crystal & space group & method & states at the Fermi level [per eV per atom] \\
\hline
Sr$_{2}$GaBr & P2$_{1}$/m & r²SCAN+rVV10 & 0.15 \\
Y$_{3}$ZrIr$_{4}$ & P4/mmm & DFT-r2SCAN & 0.41 \\
LaScW$_{2}$C$_{3}$ & Cm & DFT-r2SCAN & 0.20 \\
Sr3Rh6As5 & Pmmn & DFT-r2SCAN & 0.41 \\
BaCaGa2 & Pnma & DFT-r2SCAN & 0.37 \\
Co8Pt3 & C2/m & DFT-r2SCAN & 0.79 \\
Ta$_{4}$CuGaC$_{2}$ & P$\bar{6}$m2 & DFT-r2SCAN & 0.40 \\
Co2MgTi & P4/mmm & DFT-r2SCAN & 0.26 \\
CuNiS$_{2}$ & I$\bar{4}$2d & DFT-r2SCAN & 0.62 \\
Sc4InC2Bi & P-6m2 & DFT-r2SCAN & 0.38 \\
ordered AgGa$_{0.5}$Al$_{1.5}$ & P2$_{1}$/m & DFT-r2SCAN & 0.26 \\
RbNiUSe3 & Cmcm & r²SCAN+rVV10 & 0.33 \\
Li$_{5}$CmO$_{5}$ & C2/m & DFT-r2SCAN & 0.28 \\
Ca$_{3}$Au$_{3}$Al & C2/m & DFT-r2SCAN & 0.54 \\
Sr$_{2}$NpPuN$_{4}$ & P2/m & DFT-r2SCAN & 0.097 \\
LaScZn & P4/nmm & DFT-r2SCAN & 0.77 \\
Nb$_{3}$As$_{2}$ & P4/m & DFT-r2SCAN & 0.55 \\
NdCuSi & P6$_{3}$/mmc & DFT-r2SCAN & 0.43 \\
Co$_{2}$CrIn & Fm$\bar{3}$m & DFT-r2SCAN & 0.82 \\
Zr$_{5}$Fe$_{4}$Co & P4/mmm & DFT-r2SCAN & 0.51 \\
MgGa$_{4}$Al & P$\bar{6}$m2 & DFT-r2SCAN & 0.31 \\
Ba4Ge2O & P21/m & DFT-r2SCAN & 0.17 \\
GdURu$_{2}$ & P4/mmm & DFT-r2SCAN & 0.62 \\
Ba2Ga3Bi2 & C2/m & r²SCAN+rVV10 & 0.32 \\